First-principles data

amorphous SiO2 with 4.1 Si-CH3 per nm², etch step (*O)3Si(CH3) + HF(g) + NH3(g) → (*O)2SiF(CH3) + *OH + NH3(g) (HF breaking the Si-O back bond, with NH3 as the proton's relay), at the Si that starts bonded to O at 1.62, O at 1.64, O at 1.67 and C at 1.85 Å, whose 1.62 Å bond breaks, 1.45 nm² cell by RPBE//r2SCAN+rVV10 (remark: not checked against measurements; one patch of a glass that a learned potential made; one site of one small amorphous model) -> energy change on co-adsorbing the two unreacted molecules (negative means bound) -0.56 eV, reaction energy E_rxn (separated reactants to separated products, best of the sites sampled) -2.00 eV
Si(100)-(2×1), with one H on each dimer atom, etch step (*Si)2(*SiH)SiF + HF(g) + HF(g) → (*Si)2SiF2 + *SiH2 + HF(g) (HF breaking the Si-Si dimer bond, with a second HF as the proton's relay), 1.18 nm² cell by r2SCAN+rVV10 (remark: not checked against measurements) -> total co-adsorption energy of the two molecules in the initial state, negative for binding -0.73 eV, reaction energy ΔE = E(separated products) − E(separated reactants), best site found -1.59 eV